First-principles data

PBEsol gives rhombohedral GeSi5C5Sn in R3, rhombohedral (+2% biaxial strain in the (0001) plane) an electron effective mass of 0.34 m_0.
PBE gives monoclinic SnSi5C6 in Cm, monoclinic (+2.4% biaxial strain in the (001) plane) an electron effective mass of 0.44 m_0.
r2SCAN+rVV10 predicts that monoclinic AgMgBO3 in C2/c, monoclinic (on the lattice of NaMgBO3) has an electron effective mass of 0.37 m_0.
PBEsol gives trigonal Al2BN3 in P3m1, trigonal (remark: doubtful) an electron effective mass of 0.67 m_0.